In2AgPdBa [I4mm] | SevenNet-0 (machine-learned potential) | incompressibility: 50 GPa
L12 PbPt3 [Pm-3m] | DFT (r2SCAN) | incompressibility: 195 GPa
CrMnP2 [P-3m1] | PET-OMat-S (machine-learned potential) | incompressibility: 153 GPa
LiBiBr4 [C2/m] | PBE+D3(BJ) | incompressibility: 15 GPa
LuPb2TaO6 [R3] | MACE-MPA-0 (machine-learned potential) | incompressibility: 111 GPa
Co5Mg3O8 [Pm] | SevenNet-0 (machine-learned potential) (remark: not the ground state) | incompressibility: 113 GPa
ordered Mg0.5Zn0.5S0.5Se0.5 [R3m] | PET-OMAD-S (machine-learned potential) | incompressibility: 75 GPa
ZnHg4CdSe6 [Cm] | Stillinger-Weber (force field) | incompressibility: 55 GPa
Ni2Pt3MnFe2 [Pmmm] | MACE-MPA-0 (machine-learned potential) | incompressibility: 184 GPa
CoRh [P3m1] | SevenNet-l3i5 (machine-learned potential) | incompressibility: 207 GPa
Zn3Cu2O5 [R3m] | MACE-MPA-0 (machine-learned potential) | incompressibility: 127 GPa
PtRu3 [Pm-3m], at the lattice parameters of Fe3Pt | PET-OMat-S (machine-learned potential) | incompressibility: 441 GPa
CuPt-ordered Al0.5Ga0.5As [R3m] | SevenNet-0+D3(BJ) (machine-learned potential) | incompressibility: 70 GPa
Ru3Mn3Ge2 [Amm2] | PET-OMat-S (machine-learned potential) | incompressibility: 149 GPa
WHfN2 [P3m1] | PET-OMat-S (machine-learned potential) | incompressibility: 205 GPa
ordered ScIn0.5Al0.5O3 [P-6m2] | SevenNet-0 (machine-learned potential) | incompressibility: 170 GPa